Computed values

- GaZrBr₅ [C2/c]: r²SCAN+rVV10 electron mass parallel to the c-axis 0.50 m_e, electron effective mass along [010] 3.4 m_e, electron effective mass perpendicular to the bc plane 15 m_e
- α-BiB3O6 [C2]: r2SCAN meta-GGA occupation n_6s per Bi atom 1.8, occupied Bi 6s band center relative to the valence band maximum -7.80 eV, occupation n_6p per Bi atom 1.3, occupied Bi 6p band center relative to the valence band maximum -3.57 eV, occupation n_2p per B atom 1.1, occupied B 2p band center relative to the valence band maximum -5.10 eV